Calculated properties

aluminum in #225, [110] compression with full transverse and shear relaxation by RPBE (remark: not checked against measurements; in r2SCAN an instability sets in before the peak; the crystal gives way abruptly) → first-peak true compressive stress of the perfect crystal 92.8 GPa, compressive engineering strain at peak stress 24 %
Ru in P63/mmc, in compression along [2-1-10], other stresses relaxed by PBEsol (remark: not checked against measurements; in r2SCAN an instability sets in before the peak) → first-peak true compressive stress of the perfect crystal 127.7 GPa, compressive engineering strain at peak stress 16 %
tantalum metal in #229, [110] compression with full transverse and shear relaxation by RPBE (remark: not checked against measurements) → first-peak true compressive stress of the perfect crystal 12.4 GPa, compressive engineering strain at peak stress 10.9 %
hafnia in #14, baddeleyite phase, a < b < c, β = 100°, uniaxial compression along [010], all other stress components relaxed by r2SCAN (remark: not checked against measurements; in r2SCAN an instability sets in before the peak; the crystal gives way abruptly) → first-peak true compressive stress of the perfect crystal 27.0 GPa, compressive engineering strain at peak stress 10 %
tungsten disilicide in #139, C11b-type structure, compressive loading in the [110] direction, uniaxial stress state by RPBE (remark: not checked against measurements; in r2SCAN an instability sets in before the peak) → first-peak true compressive stress of the perfect crystal 88.7 GPa, compressive engineering strain at peak stress 17.2 %
cobalt disilicide in #225, fluorite structure, uniaxial compression along [111], other stress components relaxed by PBEsol (remark: not checked against measurements; in r2SCAN an instability sets in before the peak) → first-peak true compressive stress of the perfect crystal 57.8 GPa, compressive engineering strain at peak stress 18 %
silicon in #227, [100] compression with full transverse and shear relaxation by RPBE (remark: not checked against measurements) → first-peak true compressive stress of the perfect crystal 11.4 GPa, compressive engineering strain at peak stress 18 %
germanium in #227, [100] compression with full transverse and shear relaxation by PBEsol (remark: not checked against measurements) → first-peak true compressive stress of the perfect crystal 7.49 GPa, compressive engineering strain at peak stress 16 %
silicon carbide in #186, 4H phase, compressed in the [10-10] direction, lateral and shear stresses relaxed by r2SCAN (remark: not checked against measurements) → first-peak true compressive stress of the perfect crystal 77.8 GPa, compressive engineering strain at peak stress 17.3 %, ideal strength to Young's modulus ratio 0.155
nickel monosilicide in #62, MnP-type cell with c > a > b, compressive load parallel to [100], lateral and shear stresses relaxed by PBEsol (remark: not checked against measurements; not well converged with the k-mesh, so an early peak may not be real) → first-peak true compressive stress of the perfect crystal 40.9 GPa, compressive engineering strain at peak stress 15.4 %
gallium(III) oxide in #12, β-Ga2O3 structure, b < c < a, β = 104°, uniaxial compression along [100], all other stress components relaxed by PBEsol (remark: not checked against measurements) → first-peak true compressive stress of the perfect crystal 7.72 GPa, compressive engineering strain at peak stress 8.5 %
gallium(III) nitride in #186, wurtzite phase, under uniaxial compressive stress in the [2-1-10] direction by PBEsol (remark: not checked against measurements; in r2SCAN an instability sets in before the peak) → first-peak true compressive stress of the perfect crystal 139.3 GPa, compressive engineering strain at peak stress 26 %